Crystal & Case & Method & Remark & C_Q(⁶⁷Zn) [MHz] & EFG asymmetry parameter η \\
\hline
InGaZnO4 in the amorphous state & Zn atom (bonded to 4 O; 3.79 Å from the defect) at interstitial H (charge -1; as H on metal; nearest metals Zn at 1.7 Å, Zn at 1.8 Å, In at 2.2 Å, Zn at 2.5 Å and In at 3.2 Å) & r2SCAN & such values missed their lab check; a learned potential made the glass; usually not the lowest form at this charge & -14.9 & 0.33 \\